Relaxed structures from a DFT study of these cases, among others:
- the reaction 1/2 H2(g) → H(surface) on initially bare wurtzite ZnO(10-10), after adsorbing 1.5 H per nm²
- the reaction H(g) → H(surface) on initially bare wurtzite ZnO(10-10), after adsorbing 1.5 H per nm²
- the removal of one surface atom as H2O(g) on initially bare wurtzite ZnO(10-10), after adsorbing 1.5 H per nm²
- the reaction 1/2 H2(g) → H(surface) on initially bare wurtzite ZnO(10-10), after adsorbing 4.5 H per nm²
- the reaction H(g) → H(surface) on initially bare wurtzite ZnO(10-10), after adsorbing 4.5 H per nm²
- the removal of one surface atom as H2O(g) on initially bare wurtzite ZnO(10-10), after adsorbing 4.5 H per nm²
- the reaction 1/2 H2(g) → H(surface) on initially bare wurtzite ZnO(10-10), after adsorbing 6.0 H per nm²
- the reaction H(g) → H(surface) on initially bare wurtzite ZnO(10-10), after adsorbing 6.0 H per nm²

They can include metastable forms and reference structures, such as a clean host or a free molecule. Learned potentials proposed many of the starting structures, and made any amorphous part.

The surface at one coverage (H12O64Zn64), relaxed in r2SCAN+rVV10 with the first 64 atoms held:
140
Lattice="12.9027 0 0 0 10.3924 0 0 0 29" pbc="T T F"
O 1.611 1.972 2
O 4.837 1.972 2
O 8.062 1.972 2
O 11.288 1.972 2
O 1.611 7.168 2
O 4.837 7.168 2
O 8.062 7.168 2
O 11.288 7.168 2
Zn 1.607 0.163 2.344
Zn 4.833 0.163 2.344
Zn 8.059 0.163 2.344
Zn 11.284 0.163 2.344
Zn 1.607 5.359 2.344
Zn 4.833 5.359 2.344
Zn 8.059 5.359 2.344
Zn 11.284 5.359 2.344
Zn 3.224 2.578 2.815
Zn 6.45 2.578 2.815
Zn 9.675 2.578 2.815
Zn 12.901 2.578 2.815
Zn 3.224 7.774 2.815
Zn 6.45 7.774 2.815
Zn 9.675 7.774 2.815
Zn 12.901 7.774 2.815
O 3.22 4.541 2.964
O 6.446 4.541 2.964
O 9.671 4.541 2.964
O 12.897 4.541 2.964
O 3.22 9.737 2.964
O 6.446 9.737 2.964
O 9.671 9.737 2.964
O 12.897 9.737 2.964
O 0.003 1.941 4.765
O 3.228 1.941 4.765
O 6.454 1.941 4.765
O 9.68 1.941 4.765
O 0.003 7.137 4.765
O 3.228 7.137 4.765
O 6.454 7.137 4.765
O 9.68 7.137 4.765
Zn -0.001 5.179 4.878
Zn 3.225 5.179 4.878
Zn 6.45 5.179 4.878
Zn 9.676 5.179 4.878
Zn -0.001 10.376 4.878
Zn 3.225 10.376 4.878
Zn 6.45 10.376 4.878
Zn 9.676 10.376 4.878
Zn 1.616 2.556 5.675
Zn 4.841 2.556 5.675
Zn 8.067 2.556 5.675
Zn 11.293 2.556 5.675
Zn 1.616 7.752 5.675
Zn 4.841 7.752 5.675
Zn 8.067 7.752 5.675
Zn 11.293 7.752 5.675
O 1.612 4.53 5.758
O 4.838 4.53 5.758
O 8.064 4.53 5.758
O 11.289 4.53 5.758
O 1.612 9.726 5.758
O 4.838 9.726 5.758
O 8.064 9.726 5.758
O 11.289 9.726 5.758
O 1.583 1.945 7.555
O 4.84 1.947 7.571
O 8.097 1.945 7.555
O 11.291 1.955 7.569
Zn 1.605 5.176 7.615
Zn 4.839 5.168 7.629
Zn 8.073 5.176 7.615
Zn 11.29 5.186 7.609
O 1.583 7.141 7.555
O 4.84 7.143 7.571
O 8.097 7.141 7.555
O 11.291 7.151 7.569
Zn 1.605 10.373 7.615
Zn 4.839 10.364 7.629
Zn 8.073 10.373 7.615
Zn 11.29 10.383 7.609
Zn 3.191 2.563 8.471
Zn 6.488 2.564 8.471
Zn 9.689 2.565 8.541
Zn 12.893 2.565 8.541
O 3.209 4.537 8.53
O 6.469 4.537 8.53
O 9.687 4.544 8.547
O 12.894 4.544 8.547
Zn 3.191 7.76 8.471
Zn 6.488 7.76 8.471
Zn 9.689 7.761 8.541
Zn 12.893 7.761 8.541
O 3.209 9.733 8.53
O 6.469 9.733 8.53
O 9.687 9.74 8.547
O 12.894 9.74 8.547
O 3.181 1.926 10.34
O 6.497 1.927 10.34
O 3.182 7.123 10.34
O 6.497 7.123 10.34
Zn 0.005 0.012 10.367
Zn 9.674 0.013 10.367
O 0.002 1.958 10.395
O 9.677 1.958 10.395
Zn 0.005 5.209 10.367
Zn 3.285 5.168 10.409
Zn 6.394 5.168 10.409
Zn 9.674 5.209 10.368
O 0.002 7.154 10.395
O 9.677 7.154 10.396
Zn 3.285 10.364 10.409
Zn 6.394 10.365 10.409
Zn 4.839 2.666 10.959
Zn 4.839 7.863 10.959
O 1.598 4.448 11.307
O 8.081 4.448 11.308
O 4.84 4.501 11.279
O 11.291 4.455 11.318
O 1.598 9.644 11.308
O 8.081 9.644 11.308
O 4.84 9.697 11.279
O 11.291 9.652 11.317
Zn 1.601 2.379 11.546
Zn 8.078 2.38 11.546
Zn 11.291 2.377 11.549
Zn 1.601 7.575 11.546
Zn 8.078 7.576 11.546
Zn 11.291 7.574 11.549
H 1.631 4.866 12.184
H 8.046 4.868 12.184
H 11.291 4.899 12.184
H 1.632 10.062 12.184
H 8.047 10.063 12.184
H 11.291 10.096 12.183
H 1.766 1.742 12.95
H 7.915 1.739 12.949
H 11.293 1.702 12.947
H 1.766 6.936 12.949
H 7.913 6.935 12.949
H 11.294 6.901 12.948

The surface at one coverage (H16O64Zn64), relaxed in r2SCAN+rVV10 with the first 64 atoms held:
144
Lattice="12.9027 0 0 0 10.3924 0 0 0 29" pbc="T T F"
O 1.611 1.972 2
O 4.837 1.972 2
O 8.062 1.972 2
O 11.288 1.972 2
O 1.611 7.168 2
O 4.837 7.168 2
O 8.062 7.168 2
O 11.288 7.168 2
Zn 1.607 0.163 2.344
Zn 4.833 0.163 2.344
Zn 8.059 0.163 2.344
Zn 11.284 0.163 2.344
Zn 1.607 5.359 2.344
Zn 4.833 5.359 2.344
Zn 8.059 5.359 2.344
Zn 11.284 5.359 2.344
Zn 3.224 2.578 2.815
Zn 6.45 2.578 2.815
Zn 9.675 2.578 2.815
Zn 12.901 2.578 2.815
Zn 3.224 7.774 2.815
Zn 6.45 7.774 2.815
Zn 9.675 7.774 2.815
Zn 12.901 7.774 2.815
O 3.22 4.541 2.964
O 6.446 4.541 2.964
O 9.671 4.541 2.964
O 12.897 4.541 2.964
O 3.22 9.737 2.964
O 6.446 9.737 2.964
O 9.671 9.737 2.964
O 12.897 9.737 2.964
O 0.003 1.941 4.765
O 3.228 1.941 4.765
O 6.454 1.941 4.765
O 9.68 1.941 4.765
O 0.003 7.137 4.765
O 3.228 7.137 4.765
O 6.454 7.137 4.765
O 9.68 7.137 4.765
Zn -0.001 5.179 4.878
Zn 3.225 5.179 4.878
Zn 6.45 5.179 4.878
Zn 9.676 5.179 4.878
Zn -0.001 10.376 4.878
Zn 3.225 10.376 4.878
Zn 6.45 10.376 4.878
Zn 9.676 10.376 4.878
Zn 1.616 2.556 5.675
Zn 4.841 2.556 5.675
Zn 8.067 2.556 5.675
Zn 11.293 2.556 5.675
Zn 1.616 7.752 5.675
Zn 4.841 7.752 5.675
Zn 8.067 7.752 5.675
Zn 11.293 7.752 5.675
O 1.612 4.53 5.758
O 4.838 4.53 5.758
O 8.064 4.53 5.758
O 11.289 4.53 5.758
O 1.612 9.726 5.758
O 4.838 9.726 5.758
O 8.064 9.726 5.758
O 11.289 9.726 5.758
O 1.614 1.952 7.564
O 4.84 1.952 7.564
O 8.065 1.952 7.564
O 11.291 1.952 7.564
Zn 1.613 5.183 7.61
Zn 4.839 5.183 7.61
Zn 8.065 5.183 7.61
Zn 11.29 5.183 7.61
O 1.614 7.148 7.564
O 4.84 7.148 7.564
O 8.066 7.148 7.564
O 11.291 7.148 7.564
Zn 1.613 10.379 7.61
Zn 4.839 10.379 7.61
Zn 8.065 10.379 7.61
Zn 11.29 10.379 7.61
Zn 0.001 2.559 8.524
Zn 3.227 2.559 8.524
Zn 6.453 2.559 8.524
Zn 9.678 2.559 8.524
O 0.001 4.541 8.539
O 3.226 4.541 8.539
O 6.452 4.541 8.539
O 9.678 4.541 8.539
Zn 0.001 7.756 8.524
Zn 3.227 7.756 8.524
Zn 6.453 7.756 8.524
Zn 9.678 7.756 8.524
O 0.001 9.737 8.539
O 3.226 9.737 8.539
O 6.452 9.737 8.539
O 9.678 9.737 8.539
Zn 0.001 0.006 10.361
Zn 3.226 0.006 10.361
Zn 6.452 0.006 10.361
Zn 9.678 0.006 10.361
O 0.001 1.949 10.373
O 3.227 1.949 10.373
O 6.452 1.949 10.373
O 9.678 1.949 10.373
Zn 0.001 5.202 10.361
Zn 3.227 5.202 10.361
Zn 6.452 5.202 10.361
Zn 9.678 5.202 10.361
O 0.001 7.145 10.373
O 3.227 7.145 10.373
O 6.452 7.145 10.373
O 9.678 7.145 10.373
O 1.614 4.444 11.309
O 4.84 4.445 11.309
O 8.065 4.445 11.309
O 11.291 4.445 11.309
O 1.614 9.64 11.309
O 4.839 9.641 11.309
O 8.065 9.641 11.309
O 11.291 9.641 11.309
Zn 1.614 2.361 11.53
Zn 4.839 2.361 11.53
Zn 8.065 2.361 11.53
Zn 11.291 2.361 11.53
Zn 1.614 7.557 11.53
Zn 4.839 7.557 11.53
Zn 8.065 7.557 11.53
Zn 11.291 7.557 11.53
H 1.614 4.889 12.175
H 4.839 4.889 12.176
H 8.065 4.889 12.176
H 11.291 4.889 12.176
H 1.614 10.086 12.175
H 4.839 10.085 12.176
H 8.065 10.086 12.175
H 11.291 10.085 12.176
H 1.613 1.683 12.923
H 4.839 1.687 12.925
H 8.065 1.685 12.924
H 11.29 1.688 12.925
H 1.613 6.88 12.924
H 4.839 6.883 12.925
H 8.065 6.882 12.925
H 11.29 6.883 12.925

The surface at one coverage (H16O64Zn64), relaxed in r2SCAN+rVV10 with the first 64 atoms held:
144
Lattice="12.9027 0 0 0 10.3924 0 0 0 29" pbc="T T F"
O 1.611 1.972 2
O 4.837 1.972 2
O 8.062 1.972 2
O 11.288 1.972 2
O 1.611 7.168 2
O 4.837 7.168 2
O 8.062 7.168 2
O 11.288 7.168 2
Zn 1.607 0.163 2.344
Zn 4.833 0.163 2.344
Zn 8.059 0.163 2.344
Zn 11.284 0.163 2.344
Zn 1.607 5.359 2.344
Zn 4.833 5.359 2.344
Zn 8.059 5.359 2.344
Zn 11.284 5.359 2.344
Zn 3.224 2.578 2.815
Zn 6.45 2.578 2.815
Zn 9.675 2.578 2.815
Zn 12.901 2.578 2.815
Zn 3.224 7.774 2.815
Zn 6.45 7.774 2.815
Zn 9.675 7.774 2.815
Zn 12.901 7.774 2.815
O 3.22 4.541 2.964
O 6.446 4.541 2.964
O 9.671 4.541 2.964
O 12.897 4.541 2.964
O 3.22 9.737 2.964
O 6.446 9.737 2.964
O 9.671 9.737 2.964
O 12.897 9.737 2.964
O 0.003 1.941 4.765
O 3.228 1.941 4.765
O 6.454 1.941 4.765
O 9.68 1.941 4.765
O 0.003 7.137 4.765
O 3.228 7.137 4.765
O 6.454 7.137 4.765
O 9.68 7.137 4.765
Zn -0.001 5.179 4.878
Zn 3.225 5.179 4.878
Zn 6.45 5.179 4.878
Zn 9.676 5.179 4.878
Zn -0.001 10.376 4.878
Zn 3.225 10.376 4.878
Zn 6.45 10.376 4.878
Zn 9.676 10.376 4.878
Zn 1.616 2.556 5.675
Zn 4.841 2.556 5.675
Zn 8.067 2.556 5.675
Zn 11.293 2.556 5.675
Zn 1.616 7.752 5.675
Zn 4.841 7.752 5.675
Zn 8.067 7.752 5.675
Zn 11.293 7.752 5.675
O 1.612 4.53 5.758
O 4.838 4.53 5.758
O 8.064 4.53 5.758
O 11.289 4.53 5.758
O 1.612 9.726 5.758
O 4.838 9.726 5.758
O 8.064 9.726 5.758
O 11.289 9.726 5.758
O 11.295 1.944 7.546
O 4.825 1.946 7.562
O 8.074 1.945 7.571
O 1.629 1.952 7.566
Zn 1.63 5.163 7.624
Zn 4.813 5.161 7.624
Zn 8.074 5.188 7.621
Zn 11.292 5.204 7.594
O 1.618 7.132 7.571
O 4.831 7.131 7.573
O 8.07 7.156 7.573
O 11.286 7.167 7.574
Zn 1.612 10.371 7.617
Zn 4.84 10.365 7.62
Zn 8.072 10.361 7.629
Zn 11.273 10.368 7.628
Zn -0.001 2.593 8.441
Zn 6.453 2.589 8.457
Zn 9.681 2.585 8.484
O 6.445 4.554 8.507
O 9.698 4.558 8.516
O 12.899 4.562 8.524
Zn 0.006 7.789 8.488
Zn 3.225 7.776 8.502
Zn 6.449 7.77 8.499
Zn 9.673 7.787 8.52
O 3.224 9.733 8.53
O 6.45 9.74 8.531
O -0.001 9.756 8.529
Zn 3.23 2.48 8.585
O 3.219 4.462 8.558
O 9.673 9.753 8.568
H 3.218 1.812 10.141
O 6.463 1.996 10.326
O 9.87 1.997 10.345
O 12.804 2.001 10.318
Zn 0.007 0.035 10.394
Zn 6.441 0.039 10.396
Zn 3.227 0.133 10.366
Zn 3.178 5.079 10.403
Zn 6.529 5.101 10.386
Zn 9.831 5.09 10.407
Zn 12.705 5.138 10.375
O 3.216 7.062 10.367
O 6.459 7.081 10.366
O 9.683 7.08 10.383
O 12.889 7.113 10.355
Zn 9.665 0.051 10.461
H 10.797 2.162 10.592
H 5.723 2.412 10.791
H 0.581 2.464 10.827
H 11.295 4.71 11.149
H 8.178 3.521 11.195
O 1.476 4.495 11.213
O 4.851 4.472 11.227
O 8.172 4.49 11.213
Zn 1.611 7.731 11.242
Zn 4.831 7.713 11.242
O 8.042 9.733 11.232
O 1.641 9.777 11.218
O 4.805 9.759 11.212
Zn 8.071 7.701 11.279
Zn 11.282 7.743 11.276
O 11.311 9.753 11.251
H 4.879 4.54 12.186
H 1.469 4.573 12.172
H 1.566 7.684 12.939
H 4.875 7.675 12.94
H 8.031 7.674 12.98
H 11.326 7.68 12.982
Zn 4.95 9.406 13.146
Zn 1.499 9.415 13.152
Zn 7.945 9.387 13.177
Zn 11.407 9.395 13.193
H 0.013 9.893 13.836
H 6.438 9.887 13.821
O 3.226 9.993 13.875
O 9.672 9.963 13.913
H 9.667 0.438 14.324
H 3.229 10.3 14.784

The surface at one coverage (H24O64Zn64), relaxed in r2SCAN+rVV10 with the first 64 atoms held:
152
Lattice="12.9027 0 0 0 10.3924 0 0 0 29" pbc="T T F"
O 1.611 1.972 2
O 4.837 1.972 2
O 8.062 1.972 2
O 11.288 1.972 2
O 1.611 7.168 2
O 4.837 7.168 2
O 8.062 7.168 2
O 11.288 7.168 2
Zn 1.607 0.163 2.344
Zn 4.833 0.163 2.344
Zn 8.059 0.163 2.344
Zn 11.284 0.163 2.344
Zn 1.607 5.359 2.344
Zn 4.833 5.359 2.344
Zn 8.059 5.359 2.344
Zn 11.284 5.359 2.344
Zn 3.224 2.578 2.815
Zn 6.45 2.578 2.815
Zn 9.675 2.578 2.815
Zn 12.901 2.578 2.815
Zn 3.224 7.774 2.815
Zn 6.45 7.774 2.815
Zn 9.675 7.774 2.815
Zn 12.901 7.774 2.815
O 3.22 4.541 2.964
O 6.446 4.541 2.964
O 9.671 4.541 2.964
O 12.897 4.541 2.964
O 3.22 9.737 2.964
O 6.446 9.737 2.964
O 9.671 9.737 2.964
O 12.897 9.737 2.964
O 0.003 1.941 4.765
O 3.228 1.941 4.765
O 6.454 1.941 4.765
O 9.68 1.941 4.765
O 0.003 7.137 4.765
O 3.228 7.137 4.765
O 6.454 7.137 4.765
O 9.68 7.137 4.765
Zn -0.001 5.179 4.878
Zn 3.225 5.179 4.878
Zn 6.45 5.179 4.878
Zn 9.676 5.179 4.878
Zn -0.001 10.376 4.878
Zn 3.225 10.376 4.878
Zn 6.45 10.376 4.878
Zn 9.676 10.376 4.878
Zn 1.616 2.556 5.675
Zn 4.841 2.556 5.675
Zn 8.067 2.556 5.675
Zn 11.293 2.556 5.675
Zn 1.616 7.752 5.675
Zn 4.841 7.752 5.675
Zn 8.067 7.752 5.675
Zn 11.293 7.752 5.675
O 1.612 4.53 5.758
O 4.838 4.53 5.758
O 8.064 4.53 5.758
O 11.289 4.53 5.758
O 1.612 9.726 5.758
O 4.838 9.726 5.758
O 8.064 9.726 5.758
O 11.289 9.726 5.758
Zn 1.607 0.004 7.606
Zn 4.827 0.009 7.587
Zn 8.071 0.018 7.584
Zn 11.304 0.002 7.596
O 1.611 1.98 7.578
O 4.839 1.983 7.573
O 8.068 1.992 7.578
O 11.294 1.979 7.578
Zn 1.602 5.134 7.645
Zn 8.074 5.149 7.639
Zn 4.833 5.152 7.631
Zn 11.297 5.159 7.621
O 1.608 7.112 7.564
O 4.844 7.125 7.57
O 8.071 7.122 7.562
O 11.288 7.132 7.568
Zn 0.001 7.79 8.482
Zn 3.218 7.78 8.465
Zn 6.465 7.782 8.475
Zn 9.675 7.787 8.492
O 3.229 9.743 8.487
O 6.453 9.749 8.46
O 0.002 9.755 8.506
O 9.673 9.756 8.475
Zn 0.002 2.537 8.593
Zn 3.223 2.532 8.579
Zn 6.452 2.563 8.557
Zn 9.684 2.567 8.567
O 3.232 4.509 8.58
O 6.445 4.532 8.578
O 9.691 4.534 8.571
O 12.89 4.513 8.577
H 3.247 1.843 10.104
H 0.008 1.876 10.138
H 6.436 1.911 10.104
H 9.675 1.939 10.131
Zn 6.389 0.249 10.193
Zn 9.764 0.288 10.21
Zn 3.217 0.148 10.301
Zn 12.89 0.191 10.331
Zn 3.165 5.215 10.411
Zn 6.524 5.242 10.411
Zn 9.829 5.21 10.439
Zn 12.734 5.194 10.438
O 3.219 7.205 10.361
O 6.494 7.23 10.375
O 9.664 7.198 10.376
O 12.884 7.182 10.362
H 11.281 4.731 11.124
O 11.255 9.916 11.133
O 8.07 9.957 11.054
Zn 4.841 7.889 11.204
Zn 11.287 7.888 11.246
O 1.61 9.923 11.168
O 4.874 9.961 11.181
O 4.847 4.695 11.349
O 8.162 4.691 11.267
O 1.51 4.758 11.287
Zn 1.589 7.837 11.262
Zn 8.091 7.877 11.347
H 8.113 3.832 11.719
H 1.553 3.951 11.833
H 8.047 0.021 11.912
H 4.777 1.459 11.962
H 4.833 3.024 11.979
H 1.665 1.663 12.063
H 4.846 5.111 12.221
O 4.819 2.227 12.56
O 7.668 2.13 12.65
O 1.895 2.322 12.734
H 6.697 2.161 12.769
H 2.869 2.291 12.767
H 1.599 7.848 12.944
H 4.88 7.777 12.877
H 11.262 7.865 12.919
H 8.1 7.67 12.959
Zn 11.054 9.586 13.129
Zn 1.617 9.544 13.163
Zn 5.102 9.473 13.182
H 8.025 2.084 13.543
H 6.607 9.848 13.704
H 9.53 9.957 13.654
O 3.366 10.059 13.848
O 12.795 10.191 13.785
Zn 8.119 8.876 14.148
H 12.829 0.685 14.156
H 3.383 0.501 14.322
H 8.132 8.523 15.643
